DFT results

Calculations on the reaction [C4H8O]H* + HfCl4 → [C4H8O]HfCl3* + HCl at a full inhibitor layer of butanal (bound by butanal + H* → C4H9O*; 3.0 per nm²) on hydroxylated m-ZrO2(-111) surface (4.5 bridging OH/nm²) (1.33 nm² surface unit cell, gas-phase pressure of 10 Pa) with transition-state theory on optB88-vdW//r2SCAN+rVV10 (remark: not checked against measurements; an unconfirmed saddle; with estimated vibrations) yield an Arrhenius activation energy for reaction from the adsorbed state (250 °C) of 0.23 eV, a log10(k/s⁻¹) from the adsorbed state at 250 °C of 10.9 and a log10 of the reaction probability per impingement at T = 250 °C of 0.0.
Calculations on N on F's site in alpha-AlF3 [R-3c] with hybrid DFT (HSE06) (remark: this charge state isn't settled) yield a distance between N and its nearest neighbor Al in the -2 charge state of 1.71 angstrom and a N displacement from the ideal lattice site, charge state -2 of 0.40 angstrom.
With ωB97M-V//ωB97X-D3(BJ), we obtain for the gas-phase dissociative ionization e⁻ + C2F2 → C2F + F⁺ + 2 e⁻ (parent molecule: difluoroacetylene) a thermochemical threshold at 0 K of 22.78 eV.
Calculations on the gas-phase dissociation CF3CF=CH2⁺ → CF3CFCH⁺ (rearranged) + H (parent molecule: 2,3,3,3-tetrafluoropropene) with ωB97M-V//ωB97X-D3(BJ) (remark: not checked against measurements) yield a 0 K dissociation energy of 2.02 eV.
Calculations on gaseous RhCp(OH2)⁻ (quartet, in loosely held pieces, anion of: aqua(cyclopentadienyl)rhodium) with ωB97M-V//ωB97X-D3(BJ) yield an electronic energy of the doublet relative to the quartet of 0.16 eV.
Calculations on the removal of one surface atom as H2O(g) on rearranged form of bare β-Ga2O3(010), after adsorbing 7.3 HF per nm² (1.37 nm² cell) with rev-vdW-DF2//r2SCAN+rVV10 (remark: not checked against measurements; a rebuilt layer, which a real surface needn't reach; an upper bound) yield a removal energy at the easiest site found, with any ligands taken from the surface of 1.50 eV.
Calculations on a Si dangling-bond defect (nearest neighbors: two O, one Si) near the Si0.75Ge0.25(110)/SiO2 interface with the Si0.75Ge0.25 epitaxially strained to Si (1.4 Å into the amorphous SiO2 from interface 1, total charge 0, reaction: Si• + NH3 → Si-NH2 + H) with HSE06 + transition-state theory with a kT/h prefactor (remark: one path at one site in one model; the released atom ends up bonded, not free; an end point may not be fully relaxed; more than one step, with one saddle converged; not checked against measurements) yield a base-10 logarithm of the zero-point-corrected forward rate in s⁻¹ at 125 °C of 10.8 and a base-10 logarithm of the zero-point-corrected forward rate in s⁻¹ at 400 °C of 11.9.
Calculations on the reaction [C2H3O2]* + Hf(MeCp)2Me(OMe) → Me* + [C2H3O2]Hf(MeCp)2(OMe)* (Hf(MeCp)2Me(OMe) = methoxo(methyl)bis(methylcyclopentadienyl)hafnium) at a full inhibitor layer of acetic acid (bound by AcOH → C2H3O2* + ½ H2; 6.7 per nm²) on bare Cu(111) surface (1.48 nm² surface unit cell, gas-phase pressure of 10 Pa) with transition-state theory on optB88-vdW//r2SCAN+rVV10 (remark: not checked against measurements; a higher saddle may lie on the way; a product has no bond to the surface, and might desorb; an unconfirmed saddle; with estimated vibrations) yield a log10 of the net rate per site in s⁻¹ at 150 °C, for this reaction in the absence of competing ones of -24.0, a log10 of the net rate per site in s⁻¹ at 250 °C, for this reaction in the absence of competing ones of -20.1 and a log10 of the net rate per site in s⁻¹ at 350 °C, for this reaction in the absence of competing ones of -17.4.